Q: What does rev-vdW-DF2 give for SiBr₂N(CH₃)₂ adsorbed on the ScSi (010) face terminated by scandium and silicon (c axis shortest, b axis longest) (remark: some starts fell apart, so it may be short-lived)?
A: The shortest bond from adsorbate N to surface Sc is 2.39 Å, the shortest bond from adsorbate Br to surface Sc is 2.77 Å, the longest C-N bond length within the adsorbate is 1.50 Å, the N-Si bond length within the adsorbate is 1.88 Å and the longest Si-Br bond length within the adsorbate is 2.50 Å.